Calculated properties

crystal & symmetry & system & theory & Bader charge of O (mean over 2 atoms 4.1 Å from the defect's centre) [e] & Bader charge of Hf (one atom 4.2 Å from the defect's centre) [e] \\
\hline
monoclinic hafnium dioxide & P2_1/c & Nb_Hf-C_O associate, O site (3 × Hf, 2.04–2.14 Å), q = +3 & DFT (r2SCAN) & -1.32 & 2.65 \\